formula & space group & case & functional & remark & result \\
\hline
gas-phase reaction AsH2(NCO) → AsH2 + NCO & - & - & r²SCAN-D4//PBE0-D3(BJ) & not checked against measurements & bond dissociation enthalpy (BDE) at 298 K 297.1 kJ mol⁻¹ \\
amorphous indium gallium oxide (1:5 In:Ga) with one O replaced by F & - & on a threefold-coordinated O site with Ga neighbors at 1.84, 1.90 and 1.98 Å in the pristine host & HSE06 & a learned potential made the glass; not checked against measurements; one site in one model; in a larger cell the conduction band may take its electrons & (1+/1-) charge transition level below the CBM -0.71 eV \\
scandium trialuminide (Al$_3$Sc) & Pm$\bar{3}$m & Al-on-Sc antisite & r2SCAN & - & defect relaxation volume (216-site supercell) -0.8 Å³; shortest defect–Al distance 2.84 Å; Bader net charge of the aluminum atom forming the defect 0.20 e \\
amorphous SiO2 with 4.1 OH per nm² & - & reaction O-H* + Ru(tmm)(CO)3 → O-Ru(CO)3(tmm·H)* (Ru(tmm)(CO)3 = tricarbonyl(trimethylenemethane)ruthenium) at a full inhibitor layer of 2,2,6,6-tetramethyl-3,5-heptanedione (enol) (bound by Hthd + OH* → C11H19O2* + H2O; 1.4 per nm²), 1.45 nm² cell & optB88-vdW//r²SCAN+rVV10 & not checked against measurements; an unconfirmed saddle; one patch of a glass that a learned potential made; the reference layer relaxed to a lower form; the slab has a lower form & transition-state energy relative to the separated reactants 1.23 eV; activation energy E$_a$ referenced to the adsorbed state 1.98 eV; TS energy on the inhibited surface relative to that on the uninhibited surface, each at its best site 1.33 eV \\